Calculated properties

CsTiO<sub>6</sub>Cl (#149), +1.2% (0001) biaxial strain by PBEsol (remark: doubtful) => direction-averaged optical dielectric constant 4.037, polarization-averaged long-wavelength refractive index 2.009
Ca<sub>2</sub>SiSe<sub>2</sub>S<sub>2</sub> (#9) by r2SCAN+D3(BJ) => direction-averaged optical dielectric constant 4.994, polarization-averaged long-wavelength refractive index 2.235